Q: What does HSE06 on r2SCAN geometries give for an O atom (bonded to 2 Ga and 1 Zn; 2.78 Å from the defect) at interstitial H (charge -1; as H on metal; nearest metals Ga at 1.6 Å, Zn at 2.1 Å, Ga at 2.9 Å, Zn at 3.0 Å and Zn at 3.3 Å) in amorphous Ga-Zn oxide (Ga:Zn = 1:1) (remark: such values missed their lab check; a learned potential made the glass; usually not the lowest form at this charge)?
A: The quadrupole coupling C_Q of ¹⁷O is 6.14 MHz.

Q: What does HSE06 on r2SCAN geometries give for an O atom (bonded to 3 In; 3.32 Å from the defect) at an O vacancy holding two H (charge +2; as one H on metal and a hydroxyl; the missing O was bonded to 2 In and 1 Zn; nearest metals Zn at 1.8 Å, In at 2.2 Å, In at 2.5 Å, In at 3.4 Å and In at 3.4 Å) in a-In-Zn-O (cation ratio In:Zn = 5:1) (remark: such values missed their lab check; a learned potential made the glass; the sign means little, as η is near 1)?
A: The quadrupole coupling C_Q of ¹⁷O is -4.30 MHz.

Q: What does DFT (r2SCAN) give for an O atom (bonded to 3 In and 1 Ga at 1.90 to 2.26 Å) in amorphous In-Ga oxide (In:Ga = 3:1) (defect-free, quenched sample 8) (remark: such values missed their lab check; a learned potential made the glass)?
A: The quadrupole coupling C_Q of ¹⁷O is 2.94 MHz and the field-gradient asymmetry η is 0.36.

Q: What does HSE06 on r2SCAN geometries give for an O atom (bonded to 3 In and 1 Zn at 2.01 to 2.17 Å) in amorphous In-Ga-Zn-O (In:Ga:Zn = 2:3:1) (quenched structure 5, no defects) (remark: such values missed their lab check; a learned potential made the glass)?
A: The quadrupole coupling C_Q of ¹⁷O is 0.93 MHz.

Q: What does LAK on r2SCAN geometries give for an O atom (bonded to 3 In; 3.45 Å from the defect) at an O vacancy holding two H (charge +2; as one H on metal and a hydroxyl; the missing O was bonded to 3 In; nearest metals In at 2.2 Å, In at 2.3 Å, In at 2.4 Å, In at 3.2 Å and In at 3.2 Å) in amorphous In2O3 (remark: such values missed their lab check; a learned potential made the glass)?
A: The quadrupole coupling C_Q of ¹⁷O is 5.64 MHz.

Q: What does LAK on r2SCAN geometries give for an O atom (bonded to 2 Ga and 1 Zn; 3.21 Å from the defect) at an O vacancy with one H 2.1 Å away (charge -1; as H on metal; the missing O was bonded to 1 Ga and 2 Zn; the metals nearest to the vacant site are Zn at 1.4 Å, Ga at 1.6 Å, Zn at 2.8 Å, Zn at 3.4 Å and Zn at 3.6 Å) in amorphous InGaZnO4 (remark: such values missed their lab check; a learned potential made the glass; metals trap two of the electrons, and in HSE06 such forms are almost never as stable as charge +1; the sign means little, as η is near 1)?
A: The quadrupole coupling C_Q of ¹⁷O is -2.71 MHz.

Task: estimate the HSE06 on r2SCAN geometries result for an O atom (neighbours Ga at 1.93 Å (which has 3 O), Ga at 1.93 Å (4 O), Zn at 1.96 Å (4 O), In at 2.53 Å (6 O); 2.78 Å from the defect) at an O vacancy holding one H (charge +1; as H on metal; the missing O was bonded to 1 In, 2 Ga and 1 Zn; nearest metals Ga at 1.8 Å, In at 2.3 Å, Ga at 2.8 Å, Zn at 2.9 Å and Zn at 3.2 Å) in amorphous In-Ga-Zn-O (In:Ga:Zn = 1:4:1) (remark: such values missed their lab check; a learned potential made the glass; the sign means little, as η is near 1).
Answer: quadrupole coupling C_Q of ¹⁷O 2.86 MHz and field-gradient asymmetry η 0.99

Task: estimate the HSE06 on r2SCAN geometries result for an O atom (bonded to 4 Zn; 2.84 Å from the defect) at an O vacancy holding one H (charge +1; as H on metal; the missing O was bonded to 3 In and 1 Zn; nearest metals In at 2.0 Å, Zn at 2.2 Å, In at 2.2 Å, In at 2.7 Å and Zn at 3.3 Å) in a-In-Zn-O (cation ratio In:Zn = 2:1) (remark: such values missed their lab check; a learned potential made the glass).
Answer: quadrupole coupling C_Q of ¹⁷O 2.46 MHz

Q: What does DFT (r2SCAN) give for an O atom (bonded to 1 In, 1 Ga and 1 Zn; 3.18 Å from the defect) at an O vacancy holding two H (charge +2; as one H on metal and a hydroxyl; the missing O was bonded to 1 Ga and 2 Zn; nearest metals Ga at 1.9 Å, Zn at 2.0 Å, Zn at 2.5 Å, Ga at 3.3 Å and Zn at 3.4 Å) in amorphous In-Ga-Zn-O (In:Ga:Zn = 1:1:2) (remark: such values missed their lab check; a learned potential made the glass)?
A: The quadrupole coupling C_Q of ¹⁷O is 5.86 MHz and the field-gradient asymmetry η is 0.43.

Task: estimate the LAK on r2SCAN geometries result for an O atom (bonded to 1 In and 3 Zn; 3.15 Å from the defect) at an O vacancy holding one H (charge +1; as H on metal; the missing O was bonded to 1 In and 3 Zn; nearest metals Zn at 1.9 Å, Zn at 1.9 Å, In at 2.4 Å, Zn at 2.8 Å and In at 3.0 Å) in a-In-Zn-O (cation ratio In:Zn = 1:2) (remark: such values missed their lab check; a learned potential made the glass; includes a lasting rearrangement of the glass).
Answer: quadrupole coupling C_Q of ¹⁷O 2.67 MHz

Task: estimate the DFT (r2SCAN) result for an O atom (bonded to 1 In and 2 Ga; 2.65 Å from the defect) at an O vacancy holding one H (charge -1; as H on metal; the missing O was bonded to 3 In and 1 Ga; nearest metals In at 1.6 Å, Ga at 1.7 Å, In at 2.4 Å, In at 2.4 Å and Ga at 3.6 Å) in a-In-Ga-O (cation ratio In:Ga = 1:1) (remark: such values missed their lab check; a learned potential made the glass; metals trap two of the electrons, and in HSE06 such forms are almost never as stable as charge +1).
Answer: quadrupole coupling C_Q of ¹⁷O 5.02 MHz and field-gradient asymmetry η 0.71

Task: estimate the HSE06 on r2SCAN geometries result for an O atom (bonded to 3 In and 1 Zn; 2.83 Å from the defect) at interstitial H (charge -1; as a hydroxyl; nearest metals In at 2.5 Å, In at 2.5 Å, Zn at 2.5 Å, In at 2.8 Å and In at 3.0 Å) in amorphous In-Ga-Zn oxide (In:Ga:Zn = 4:1:1) (remark: such values missed their lab check; a learned potential made the glass; metals trap two of the electrons, and in HSE06 such forms are almost never as stable as charge +1; includes a lasting rearrangement of the glass).
Answer: quadrupole coupling C_Q of ¹⁷O 3.70 MHz